OH-terminated amorphous HfO2 (6.7 OH nm⁻²), surface O atom (bonded to 3 Hf; 3.9 Å below the adsorbate-free surface's top heavy atom) beside reacted WCl6 (split into Cl5W (on Hf and O) and Cl (on Hf)), adsorption density 0.84 nm⁻² / r²SCAN+rVV10 (remark: one small patch, and a learned potential made the glass; other products may be lower) / min. O-Hf bond distance: 2.01 angstrom / maximum bond distance r_max(O–Hf): 2.16 angstrom